Simulation summary

Crystal	Symmetry	Method	Absorption cross section per unit volume of a small sphere in water from 400 to 700 nm [μm²/μm³]	Absorption cross section per unit volume of a small sphere in water from 700 to 1350 nm [μm²/μm³]
GaRhSr2	R3m	r2SCAN+rVV10	31	11
BaPtSi	P21/c	r²SCAN	21	7.3
BiSc6As2Se3	C2/m	r²SCAN	14	13
RhTiHf2	P4/mmm	r²SCAN	19	4.0
CuPtBaSb2	P4/nmm	r²SCAN	17	9.4
Cu3CaBa4O9	Pm-3n	r²SCAN	8.1	21
GaPt6Zr	P4/mmm	r²SCAN	8.7	2.6
BaAuZn3	I4mm	r²SCAN	21	4.4
Al7CuLaCa	P4mm	r²SCAN	11	4.1
MgTaN2	I41/amd	r²SCAN	31	3.4
ZnAl	R-3m	r²SCAN	3.6	1.3
ScGeTe3	P21/m	r2SCAN+rVV10	11	4.1
Pd2CaBa	Amm2	r²SCAN	22	6.9
AlZnAuPd	P4mm	r²SCAN	27	1.5
CuCoHf	Cmcm	r²SCAN	13	4.9
ScZrZn4	F-43m	r²SCAN	23	4.4
Mn4CoIrSi2	P-4m2	r²SCAN	10	4.0
Zn5Ni2Y	Immm	r²SCAN	19	3.1
SnIr2Ba2	C2/c	r²SCAN	13	4.2
In6Pd6Ca	Immm	r²SCAN	21	4.7
Sc2MgTiN	P4/mmm	r²SCAN	17	6.2
Li2AuBi	F-43m	r²SCAN	11	7.8
SnLa	Cmcm	r²SCAN	14	5.8
Al9Fe4TbSi6	P4_2/nmc	r²SCAN	7.5	2.6
InPd2Mg2Sc5	P4/mbm	r²SCAN	23	7.1
SrCoIrB2	I-4m2	r²SCAN	16	8.2
Cu6ZnO8	Fm-3m	r²SCAN	20	9.0
GaCa4P	P4/mmm	r²SCAN	15	6.1
Ba5Ga2Al3Pb	P-6m2	r²SCAN	14	4.5
SrAu2Bi	Fm-3m	r2SCAN+rVV10	25	4.1
Pt5ScB	P4/mmm	r²SCAN	9.0	5.9
Zn11AuZr	C2/m	r²SCAN	10	4.5